First-principles data

r2SCAN predicts that rhombohedral ordered Ge$_{0.25}$Si$_{0.75}$ in R$\bar{3}$, no. 148 (under uniaxial strain of -0.5% in the [0001] direction) has an average transverse strain of 0.090 %.
LDA+SOC gives tetragonal RuPt$_2$ in I4/mmm, no. 139 a mean density of states in a window of roughly ±0.2 eV centred on E$_F$ of 1.355 states/eV per atom and a mean carrier speed at the Fermi energy of 3.644 10⁵ m/s.